Calculated properties

| Compound | Space group | Case | Theory | Remark | Substitutional energy [eV] |
|---|---|---|---|---|---|
| Ca2Pt2Ga | P-1 | Li substituting for Ga, 1 in 6 | hybrid DFT (HSE06) | - | 1.1 |
| Ni | - | Zr_Ni center, 1 in every 27 substituted | DFT (PBEsol) | - | -0.9 |
| RuB2 | Pmmn | Zn substituting for Ru, 1 in 8 | DFT (PBEsol) | - | 3.2 |
| FePt3 | P4/mmm | Ni substituting for Fe, 1 in 8 | DFT (PBEsol) | doubtful | 0.6 |